Calculated properties

Within CCSD(T)//PBE0-D3(BJ), the gas-phase reaction AsF3 + H2O → AsF2(OH) + HF (remark: not checked against measurements; the barrier from the reactants' complex may be much higher) is found to have an activation enthalpy at 298 K (one step, from separated reactants) of 81.5 kJ/mol.

the gas-phase reaction AlH2(Me-amd) → AlH(CH3NC(CH2)NCH3) + H2 (Me-amd: N,N'-dimethylacetamidinate) was studied in optB88-vdW//PBE0-D3(BJ) (remark: the same calculation in ωB97M-V missed its lab check on main-group barriers), where its activation enthalpy at 298 K (one step) equals 191.7 kJ/mol.

Within PW6B95-D3(BJ)//ωB97X-D3(BJ), the gas-phase reaction HfCpCl3 + Si(OH)(NH2)3 → Hf(OSi(NH2)3)CpCl2 + HCl (second reactant: a molecular model of a silanol on nitride; surface modeled: silicon nitride) (remark: not checked against measurements; the saddle lies below the separated products; another of the model's groups binds in the highest saddle, which may lie too low) is found to have an activation enthalpy at 298 K (from separated reactants, singlet path) of -36.8 kJ/mol.

Within ωB97M-V//ωB97X-D3(BJ), the gas-phase reaction Al(CH3)3 + Si(OOH)(OSiH3)3 → Al(OOSi(OSiH3)3)(CH3)2 + CH4 (second reactant: a molecular model of a hydroperoxide; surface modeled: silica) (remark: not checked against measurements; another of the model's groups binds in the highest saddle, which may lie too low) is found to have an activation enthalpy at 298 K (from separated reactants, singlet path) of -45.5 kJ/mol.

Within ωB97M-V//PBE0-D3(BJ), the gas-phase reaction AlMe2(vinyl) → AlHMe2 + C2H2 (remark: not checked against measurements) is found to have an activation enthalpy at 298 K (one step) of 191.9 kJ/mol, a Gibbs energy of activation at 298 K and 1 bar (one step) of 197 kJ/mol, a Gibbs energy of activation at 500 K and 1 bar (one step) of 198 kJ/mol and a Gibbs energy of activation at 700 K and 1 bar (one step) of 198 kJ/mol.

Within r2SCAN-D4//PBE0-D3(BJ), the gas-phase reaction cyclo[C(CH2CH3)(SiH3)CHCHCHCH] → cyclo[C(CHCH3)CHCHCHCH] + SiH4 (remark: the same calculation in ωB97M-V missed its lab check on main-group barriers) is found to have an activation enthalpy at 298 K (one step) of 261.9 kJ/mol.

Within ωB97M-V//PBE0-D3(BJ), the gas-phase reaction GaMe2(OiPr) → GaMe2(OH) + propene (remark: not checked against measurements) is found to have an activation enthalpy at 298 K (one step) of 259.0 kJ/mol, a Gibbs energy of activation at 298 K and 1 bar (one step) of 257 kJ/mol, a Gibbs energy of activation at 500 K and 1 bar (one step) of 256 kJ/mol and a Gibbs energy of activation at 700 K and 1 bar (one step) of 254 kJ/mol.

the gas-phase reaction Nb(NEtMe)5 → Nb(NHMe)(NEtMe)4 + C2H4 was studied in PBE0-D3(BJ) (remark: not checked against measurements), where its activation enthalpy at 298 K (one step) equals 282.2 kJ/mol and its activation entropy at 298 K and 1 bar (one step) equals 6 J/(mol K).

the vapor-phase conversion of [Ni(tmeda)Cl2] and Si2H6 into [NiH(tmeda)Cl] and SiH3SiH2Cl via exchange of ligands (tmeda: tetramethylethylenediamine) was studied in PBE0-D3(BJ)//ωB97X-D3(BJ) (remark: not checked against measurements; the saddle lies below the separated products), where its activation enthalpy at 298 K (from separated reactants, triplet path) equals 69.4 kJ/mol.

Within CCSD(T)//PBE0-D3(BJ), the gas-phase reaction GeH3Et → GeH2 + C2H6 (remark: the same calculation in ωB97M-V missed its lab check) is found to have an activation enthalpy at 298 K (one step) of 239.3 kJ/mol.

the gas-phase reaction Te(tBu)2 + NH3 → Te(tBu)(NH2) + isobutane was studied in CCSD(T)//PBE0-D3(BJ) (remark: not checked against measurements; the barrier from the reactants' complex may be much higher), where its activation enthalpy at 298 K (one step, from separated reactants) equals 244.2 kJ/mol.

the gas-phase reaction SiH3(SH) → SiH2 + H2S was studied in ωB97M-V//PBE0-D3(BJ) (remark: not checked against measurements; the saddle lies below the separated products), where its activation enthalpy at 298 K (one step) equals 263.2 kJ/mol, its Gibbs energy of activation at 298 K and 1 bar (one step) equals 260 kJ/mol, its Gibbs energy of activation at 500 K and 1 bar (one step) equals 259 kJ/mol and its Gibbs energy of activation at 700 K and 1 bar (one step) equals 257 kJ/mol.

the gas-phase reaction SrCp2 + HF → SrCpF + CpH was studied in ωB97M-V//PBE0-D3(BJ) (remark: not checked against measurements; the saddle lies below the separated products; the reactants first form a complex; the barrier from the reactants' complex may be much higher), where its activation enthalpy at 298 K (one step, from separated reactants) equals -35.2 kJ/mol, its Gibbs energy of activation at 298 K and 1 bar (one step, from separated reactants) equals 4 kJ/mol, its Gibbs energy of activation at 500 K and 1 bar (one step, from separated reactants) equals 32 kJ/mol and its Gibbs energy of activation at 700 K and 1 bar (one step, from separated reactants) equals 60 kJ/mol.

the gas-phase reaction Si(CH3)3(NHSi(CH3)3) + cyclo[OSiH2OSiH2] → Si(CH3)3(NHSiH2OSiH2OSi(CH3)3) (second reactant: a molecular model of a siloxane ring of two Si; surface modeled: silica) was studied in ωB97M-V//ωB97X-D3(BJ) (remark: not checked against measurements), where its activation enthalpy at 298 K (from separated reactants, singlet path) equals 39.1 kJ/mol.

the gas-phase oxidative addition WCp2 + NH3 → WH(NH2)Cp2 was studied in PW6B95-D3(BJ)//ωB97X-D3(BJ) (remark: the same calculation in ωB97M-V missed its lab check on activation energies; strong spin-orbit coupling is left out), where its activation enthalpy at 298 K (from separated reactants, singlet path) equals 22.9 kJ/mol.

the ligand-exchange pathway from WCl5 + Si2H6 to WHCl4 + SiH3SiH2Cl in the gas phase was studied in PW6B95-D3(BJ)//ωB97X-D3(BJ) (remark: not checked against measurements; strong spin-orbit coupling is left out), where its activation enthalpy at 298 K (from separated reactants, doublet path) equals 45.5 kJ/mol.

the gas-phase reaction HN(CH3)2 + Si(CH3)(OSiH3)3 → CH4 + Si(OSiH3)3(N(CH3)2) (second reactant: a molecular model of a methyl; surface modeled: a low-k organosilicate) was studied in ωB97M-V//ωB97X-D3(BJ) (remark: not checked against measurements), where its activation enthalpy at 298 K (from separated reactants, singlet path) equals 169.0 kJ/mol.

the reaction of Co(CH2CHCH2)(CO)3 with CH3OH to form Co(CH3O)(CO)3 and CH3CHCH2 in the gas phase was studied in ωB97M-V//ωB97X-D3(BJ) (remark: this method missed its lab check on activation energies), where its activation enthalpy at 298 K (from separated reactants, triplet path) equals 98.1 kJ/mol.

the gas-phase reaction InCl2(NHMe) → InHCl2 + HN=CH2 was studied in CCSD(T)//PBE0-D3(BJ) (remark: not checked against measurements), where its activation enthalpy at 298 K (one step) equals 166.2 kJ/mol.

Within PBE0-D3(BJ)//ωB97X-D3(BJ), the gas-phase protolysis SiHCl3 + N2H4 → SiCl3NHNH2 + H2 (remark: the same calculation in ωB97M-V missed its lab check on activation energies) is found to have an activation enthalpy at 298 K (from separated reactants, singlet path) of 118.2 kJ/mol.

Within ωB97M(2)//PBE0-D3(BJ), the gas-phase reaction Rh(CH2CHCH2)3 → Rh(CH2CHCH2) + CH2CHCH2CH2CHCH2 (remark: the same calculation in ωB97M-V missed its lab check on main-group barriers; the saddle lies below the separated products) is found to have an activation enthalpy at 298 K (one step) of 120.3 kJ/mol.

the gas-phase reaction Ni(CH2CHCH2)Cp → NiHCp + CH2CCH2 was studied in ωB97M-V//PBE0-D3(BJ) (remark: this method missed its lab check on main-group barriers; the saddle lies below the separated products; a bond opens before this saddle, over an unknown barrier; the products need a change of spin), where its activation enthalpy at 298 K (one step) equals 145.7 kJ/mol.

the gas-phase reaction Ti(OEt)4 + H2O → Ti(OH)(OEt)3 + EtOH was studied in ωB97M-V//PBE0-D3(BJ) (remark: not checked against measurements; the barrier from the reactants' complex may be much higher), where its activation enthalpy at 298 K (one step, from separated reactants) equals 8.7 kJ/mol, its Gibbs energy of activation at 298 K and 1 bar (one step, from separated reactants) equals 61 kJ/mol, its Gibbs energy of activation at 500 K and 1 bar (one step, from separated reactants) equals 96 kJ/mol and its Gibbs energy of activation at 700 K and 1 bar (one step, from separated reactants) equals 129 kJ/mol.

the gas-phase reaction Si(OMe)3(O2CH) → SiH(OMe)3 + CO2 was studied in PBE0-D3(BJ) (remark: not checked against measurements), where its activation enthalpy at 298 K (one step) equals 215.2 kJ/mol and its activation entropy at 298 K and 1 bar (one step) equals -17 J/(mol K).